First-principles data

ωB97M-V//r²SCAN+rVV10 gives the etch step (*O)2SiF(OH) + HF(g) + HF(g) → (*O)SiF2(OH) + *OH + HF(g) (HF breaking the Si-O back bond, with a second HF as the proton's relay) on hydroxylated low-quartz SiO$_{2}$(0001) with 9.7 geminal Si-OH per nm² (1.44 nm² surface cell) (remark: r2SCAN+rVV10 missed its lab check on barriers; a higher saddle may lie on the way; the saddle may be that of another motion) a ΔE‡ relative to the adsorbed state of 1.58 eV, a transition-state energy relative to the separated reactants of 0.57 eV, a reverse reaction barrier with the products still adsorbed of 1.09 eV and an E$_{a}$,overall (largest rise from any state to a later one, incl. desorption) of 1.66 eV.